Crystal & Space group & Case & Method & Remark & Result \\
\hline
PtNiSi2(010) slab & No. 26 & d_slab = 11.7 Å & PBEsol & - & work function φ 4.79 eV \\
TiNbMo2(010) slab & No. 44 & d_slab = 6.6 Å & PBEsol & - & density of states within about 0.2 eV of the Fermi energy 1.319 states/eV per atom \\
TiCoSi & No. 157 & neutral Va_{Ti}, 27-atom supercell & r2SCAN & - & density of states within about 0.4 eV of the Fermi energy 0.628 states/eV per atom \\
TiSe(100) slab & No. 62 & d_slab = 16.0 Å & PBE & doubtful: the cells may differ in a second way, such as a distortion that only some of them made, so their differences needn't come from the stated change & density of states within about 0.2 eV of the Fermi energy 0.817 states/eV per atom \\
ordered Sc0.5Ga0.5N(11-20) slab & No. 156 & d_slab = 8.4 Å & LDA & - & computed band gap 1.82 eV \\
W2CrReO12 & No. 139 & - & r2SCAN & doubtful: it includes the strain energy of another functional's geometry & formation energy from the elements -1.86 eV per atom \\
Pd3Pt2NiSi2Ge & No. 6 & - & r2SCAN & - & density of states within about 0.4 eV of the Fermi energy 0.236 states/eV per atom; excess enthalpy over a mechanical mixture of Pm Pd3Pt2NiGe3 and Pm Pd3Pt2NiSi3 -13.20 meV/atom \\
ordered Mg0.5Zn0.5O(100) slab & No. 59 & d_slab = 4.6 Å & PBE & - & work function φ 4.57 eV \\